DFT results

| compound | theory | remark | result |
|---|---|---|---|
| In0.6875Ga0.3125As0.75P0.25/In0.375Al0.375Ga0.25As heterostructure on a (001) InP substrate | HSE06 with spin–orbit coupling | - | electron barrier from the first layer into the second 0.371 eV; hole barrier from the first layer into the second 0.078 eV; computed first layer's gap 0.723 eV; computed second layer's gap 1.171 eV |
| PbTiO3/Pb0.5Sr0.5HfO3 heterostructure on a (001) PrScO3 substrate | a dielectric-dependent hybrid with spin–orbit coupling | this method failed a lab check: barrier for electrons | electron barrier from the first layer into the second 1.559 eV |
| Ge0.96875Si0.03125/Si0.4375Ge0.46875Sn0.09375 heterostructure on a (110) Ge substrate | HSE06 with spin–orbit coupling | - | electron barrier from the first layer into the second -0.068 eV; hole barrier from the first layer into the second 0.212 eV; computed first layer's gap 0.724 eV; computed second layer's gap 0.868 eV |
| Ca0.5Ba0.5ZrO3/SrTi0.75Zr0.25O3 heterostructure on a (001) NdScO3 substrate | a dielectric-dependent hybrid with spin–orbit coupling | this method failed a lab check: barrier for electrons | electron barrier from the first layer into the second -1.243 eV |